{"formula": "a single Sb adatom at a close-packed step of Ta(110)", "xc": "transition-state theory on RPBE with PBEsol's prefactor", "remark": "the same calculation in r2SCAN+rVV10 missed its lab check on barriers; the prefactor is assumed, and may be tenfold off", "rate per path of descending the step by exchange (25 °C) [s⁻¹]": 0.0022, "rate per path of descending the step by exchange (100 °C) [s⁻¹]": 2.1, "rate per path of descending the step by exchange (250 °C) [s⁻¹]": 5500, "rate per path of descending the step by exchange (400 °C) [s⁻¹]": 430000}